| compound | space group | functional | result |
|---|---|---|---|
| RuIr2Si2 | No. 164 | r2SCAN+rVV10 | DOS near EF (about ±0.2 eV) 0.514 states/eV per atom |
| Mg2CdZnSe4 | No. 115 | DFT (r2SCAN) | reciprocal of the direction-averaged inverse hole effective mass 0.437 m_e |
| Ga3B4P7 | No. 119 | DFT (r2SCAN) | effective mass of electrons 0.35 m_e |
| LuAl2Si2 | No. 164 | hybrid DFT (HSE06) | lowest optical phonon frequency at Γ (imaginary shown as negative) 153.4 cm⁻¹ |